DFT results

GGA-PBEsol predicts that BaCdAsH [P4/nmm] (cell parameters taken from BaMgAsH) has a mean distance to the nearest neighbour of 2.700 Å and a mean distance from the Cd site to its 4 nearest neighbours of 2.773 Å.
r²SCAN gives MgTe [F-43m] (+2.25% shear, axes [001] and [110]) a calculated smallest direct gap of 3.030 eV. When unstrained MgTe (zincblende, F-43m) is measured, the band gap is 3.4 eV (direct, low temperature).
r²SCAN predicts that In2NP [Pmm2] (remark: without LO-TO splitting) has a highest zone-center phonon frequency of 536 cm⁻¹.
HSE gives Nb6WPt [I4/mmm] a bulk modulus of 217 GPa.
rSCAN predicts that CaNiRuSi2 [I-4m2] (remark: doubtful: it includes the strain energy of another functional's geometry) has a formation energy of -0.72 eV per atom.
r2SCAN+D3(BJ)-ATM gives Cs3RbLi2P2 [Pm] a mean electronic relative permittivity of 5.452 and a long-wavelength refractive index (mean over directions) of 2.335.
GGA-PBEsol predicts that LaYAgZn [P4mm] has an elastic Debye temperature of 215.4 K.
LDA predicts that Au2LiZn4 [R-3m] has a density of states within about 0.2 eV of the Fermi level of 0.281 states/eV per atom.
GGA-PBEsol gives Sr3Ca3Pt3Ag2Au [C2] (-1.2% biaxial strain in the (100) plane) a calculated band gap of 0.00 eV.
GGA-PBEsol gives KLiCdS2 [P2/c] a bulk modulus of 15 GPa.
MACE-MPA-0 (machine-learned potential) gives Ni2GaSi [P6_3/mmc] (remark: without LO-TO splitting) a highest zone-center phonon frequency of 356 cm⁻¹.
LDA predicts that Pt4Pd4ZnAg [C2/m] has a density of states within about 0.4 eV of the Fermi level of 1.225 states/eV per atom.